{"formula": "bare (1̄11) surface of monoclinic ZrO₂", "case": "surface Zr atom (bonded to 6 O, and to O of the adsorbate; 0.8 Å below the adsorbate-free surface's top heavy atom; one of 2 alike) beside reacted H2O2 (split into HO2 (on Zr) and H (on O)), coverage 0.75 × 10¹⁴ cm⁻²", "xc": "HSE06 ΔSCF on r2SCAN+rVV10 geometries", "remark": "its lab check passed, but had no case like this; other products may be lower; less sure for a transition metal in a compound", "XPS chemical shift of Zr 3d5/2 from the substrate component [eV]": -0.05}